Computed values

α-quartz SiO2 in P3221, interstitial H, net spin 1 μB at charge 0 and 0 μB at charge -1 / HISS (remark: one charge is never the lowest (negative U); one vibration describes it poorly; such values missed their lab check) / Huang Rhys factor (charge 0, from the geometry of charge -1): 79 / effective phonon energy (charge 0, along the 0/-1 configuration coordinate): 33 meV / Huang Rhys factor (charge -1, from the geometry of charge 0): 43 / effective phonon energy (charge -1, along the 0/-1 configuration coordinate): 61 meV / emission width at 0 K (hole capture at charge -1): 0.76 eV